Simulation summary

1. Ni substituting for Ru at the Σ7 (321)[-111] symmetric tilt grain boundary in CsCl-type RuAl, one solute atom per 1.00 nm²: GGA-PBEsol (remark: not checked against measurements) min E_seg vs. substitutional solute in bulk RuAl (E_seg < 0: segregation favored) -0.56 eV
2. W substituting for Ru at the coincidence interface of RuAl(110) with O-terminated α-quartz SiO2(0001), one solute atom per 1.26 nm², matched at 10:6 surface cells, rotated by 0°, SiO2 strained by 1.1% and -1%: GGA-PBEsol (remark: not checked against measurements; an idealized interface, with no sites tried inside the SiO2; the partner has distorted; the interface was relaxed in a higher electronic state) min E_seg vs. substitutional solute in bulk RuAl (E_seg < 0: segregation favored) -2.47 eV